Computed values

Within LAK, WS3 (space group I4/mcm) (P = 3 GPa) (remark: doubtful: it includes the strain energy of another functional's geometry) is found to have an enthalpy difference with respect to the P4/nmm structure of -233.3 meV/atom.

ordered PbS0.5Se0.5 (space group Pmmn) (P = 1.5 GPa) was studied in DFT (LDA) (remark: doubtful: it includes the strain energy of another functional's geometry), where its enthalpy difference with respect to the P4/nmm structure equals -1.68 meV/atom.

ZrNi (space group P4/mmm) (P = 7.5 GPa) was studied in DFT-PBE (remark: doubtful: it includes the strain energy of another functional's geometry), where its enthalpy difference with respect to the P4/nmm structure equals -106.3 meV/atom.